Computed values

| formula | symmetry | functional | net magnetic moment [μB per atom] |
|---|---|---|---|
| LiCo₂Rh | F-43m | r²SCAN | 1.14 |